DFT results

We ran r2SCAN on the (100) surface of tetragonal CsO2 (slab thickness = 8.9 Å) and found that its density of states within about 0.2 eV of the Fermi energy is 2.166 states/eV per atom.

We ran SevenNet-l3i5 (machine-learned potential) on Pt substituting for Ni (9-fold site) in Ni2Al5 (space group P63/mmc) (1 in 8) and found that its substitution energy E_sub is -0.83 eV.

When a 2D sheet of S3Se4Sn2TeTi2 is calculated with PBEsol (remark: doubtful: it includes the strain energy of another functional's geometry), the ΔH_f is -0.67 eV per atom.

When a neutral Ti interstitial in tetragonal PbTiO3 (space group P4mm) (30-atom cell, from the pure elements) is calculated with LDA (remark: doubtful: it includes the strain energy of another functional's geometry), the formation enthalpy is 0.84 eV.

We ran r²SCAN+rVV10 on SSe4Te3W4 (space group Pm) and found that its mean S–neighbor distance (3 nearest neighbors) is 2.414 Å and its mean Te–neighbor distance (3 nearest neighbors) is 2.723 Å.

We ran PBE on the (0001) surface of KMo3S3 (space group P63/m) (slab thickness = 8.8 Å) and found that its valence band maximum below the vacuum level is 4.34 eV.

We ran PBE on neutral V_Ge (site 1 of 2) in 4H-Ge (space group P63/mmc) (32-atom host supercell, chemical potentials taken from the elemental phases) (remark: doubtful) and found that its formation enthalpy is 2.14 eV.

We ran PBE on the (001) surface of high-temperature clinoenstatite (MgSiO3) (space group C2/c) (5.0 Å film) and found that its E_vac − E_CBM is 2.54 eV.

We ran PBEsol on Ge3Sn4Si (space group Cm) and found that its density is 5.333 g/cm3, its average distance from each atom to its closest neighbor is 2.552 Å, its cell parameter a is 14.21 Å, its unit-cell parameter b is 4.301 Å, its c-axis length is 7.455 Å and its conventional unit cell angle β is 99.85 degrees.

When Ag6AsO8P (space group P23) is calculated with MACE-MPA-0 (machine-learned potential), the cell volume per atom is 14.8 Å³ per atom.

We ran PBEsol+D3(BJ) on a 2D sheet of In2SSe (space group R3m) (1 layer thick) (remark: doubtful) and found that its E_vac − E_CBM is 4.66 eV.

When BaSr3Mn4O12 (space group P-6m2) is calculated with PBE (remark: not the ground state), the magnetic moment is 0.60 μ_B/atom.

We ran PBEsol on the (100) surface of Ga2InSb3 (space group Imm2) (slab thickness = 6.6 Å) and found that its surface energy is 0.53 J/m^2.

We ran PBEsol on AlInGa2Sb4 (space group P-42m) and found that its bulk modulus K is 49 GPa.

We ran PBEsol on the (10-10) surface of hcp La (space group P63/mmc) (9.5 Å film) and found that its surface energy is 0.85 J/m^2.

We ran r²SCAN+rVV10 on neutral V_Te (next to 6 Ge) in hexagonal Bi2Ge2Te5 (periodic cell with 36 atoms) and found that its mean outward NN displacement Δr around the defect is -0.054 Å and its maximum host-atom displacement Δr_max is 0.156 Å.

When Sc9Al6CN14 (space group C2/m) is calculated with r²SCANh (remark: doubtful), the highest spin magnetic moment among all atomic sites is 0.160 μB.

We ran PBEsol on Bi_Sn in Fe3Sn (space group P63/mmc) (sublattice concentration 1/6) and found that its cell parameter a is 5.406 Å, its c-axis length is 4.255 Å, its ⟨d⟩ from the doped site to its 12 NNs is 2.754 Å and its ΔV_atom/V_atom is 2.119 %.

Experimentally, bulk GaN (wurtzite, P63mc) has a band gap of 3.4 eV (at Γ). When the (10-10) surface of hexagonal GaN (slab thickness = 8.3 Å) is calculated with HSE06@PBE, the theoretical E_g is 2.86 eV.

When Mg substituting for Ag in AgCuIn4 (space group I422) (25% Mg) is calculated with r2SCAN, the density of states within about 0.4 eV of the Fermi energy is 0.356 states/eV per atom.

When Sb_Bi (site 6 of 6) in AlBi2Ga (space group P1) (sublattice concentration 1/12) is calculated with PBE+D3 (remark: doubtful: it includes the strain energy of another functional's geometry), the substitution energy E_sub is -0.42 eV.

We ran PET-MAD-S 1.6 (machine-learned potential) on B_C in CHfN2Zr2 (space group P-3m1) (sublattice concentration 1/4) and found that its substitution energy E_sub is 0.95 eV.

We ran PBEsol on the (001) surface of MnP-type IrSi (space group Pnma) (slab thickness = 12.5 Å) and found that its surface energy is 2.49 J/m^2.

We ran PBE on MgTe4Zn3 (space group P-43m) and found that its cell volume per atom is 30.7 Å³ per atom.